First-principles data

We ran r²SCAN+U on Na2CuHgF6 [P21/c] and found that its electric field gradient Vzz at Hg is -26.6 ×10²¹ V/m², its asymmetry parameter of the electric field gradient at Hg is 0.40, its size of the Hg NMR quadrupolar coupling CQ is 249 MHz and its highest Hg NQR frequency is 128 MHz.

We ran r²SCAN+rVV10 on CH2ClHgN5 [P21/c] and found that its electric field gradient Vzz at Hg is -53.9 ×10²¹ V/m², its asymmetry parameter of the electric field gradient at Hg is 0.06, its size of the Hg NMR quadrupolar coupling CQ is 504 MHz, its highest Hg NQR frequency is 252 MHz and its electric field gradient Vzz at C is 1.83 ×10²¹ V/m².

When Cs5Au2HCl [Cmcm] is calculated with r²SCAN+rVV10, the electric field gradient Vzz at Au is 9.90 ×10²¹ V/m², the asymmetry parameter of the electric field gradient at Au is 0.81, the size of the Au NMR quadrupolar coupling CQ is 131 MHz and the highest Au NQR frequency is 72.2 MHz.

When Sc4CoIr2 [R-3m] is calculated with r2SCAN, the electric field gradient Vzz at Co is 0.32 ×10²¹ V/m², the asymmetry parameter of the electric field gradient at Co is 0.25, the size of the Co NMR quadrupolar coupling CQ is 3.27 MHz, the highest Co NQR frequency is 0.697 MHz, the electric field gradient Vzz at Ir is 0.75 ×10²¹ V/m² and the asymmetry parameter of the electric field gradient at Ir is 0.57.

When intermetallic Y2NiIr [P2_1/m] is calculated with r2SCAN, the electric field gradient Vzz at Ir is 15.1 ×10²¹ V/m² and the asymmetry parameter of the electric field gradient at Ir is 0.47.

We ran r2SCAN on Zr3Ir2PdIn2Al [Amm2] and found that its electric field gradient Vzz at Ir is 41.7 ×10²¹ V/m², its asymmetry parameter of the electric field gradient at Ir is 0.34, its size of the Ir NMR quadrupolar coupling CQ is 822 MHz and its highest Ir NQR frequency is 419 MHz.

When intermetallic Ni2PtAu [P4/nmm] is calculated with r2SCAN, the electric field gradient Vzz at Pt is 3.33 ×10²¹ V/m², the asymmetry parameter of the electric field gradient at Pt is 0.00, the electric field gradient Vzz at Au is 6.53 ×10²¹ V/m², the asymmetry parameter of the electric field gradient at Au is 0.00, the size of the Au NMR quadrupolar coupling CQ is 86.4 MHz and the highest Au NQR frequency is 43.2 MHz.

We ran r2SCAN on intermetallic Sc3Ir2Pt [P4/mmm] and found that its electric field gradient Vzz at Ir is 9.09 ×10²¹ V/m², its asymmetry parameter of the electric field gradient at Ir is 0.00, its size of the Ir NMR quadrupolar coupling CQ is 179 MHz and its highest Ir NQR frequency is 89.7 MHz.